With r²SCAN with independent particles and HSE06's gap, at 1064 nm, we obtain for Ba2SrNbO5(OH) in P1 (gap: HSE06, wavelength: 1064, thickness: 500) a refractive index at 1064 nm, if that lies below the direct gap of 1.95 and a birefringence at 1064 nm, if that lies below the direct gap of 0.066.